Computed values

baddeleyite (O₂Zr), point defect Se_O, Wyckoff 4e, neighbour shell 3 × Zr + 1 × O, d_avg = 2.21 Å by r2SCAN meta-GGA -> minimum Se–O interatomic distance in charge state +6 1.75 Å, off-center displacement of Se (charge state +6) 1.86 Å, minimum Se–O interatomic distance in charge state +4 1.81 Å, off-center displacement of Se (charge state +4) 1.87 Å, minimum Se–Zr interatomic distance in charge state 0 2.47 Å, off-center displacement of Se (charge state 0) 0.88 Å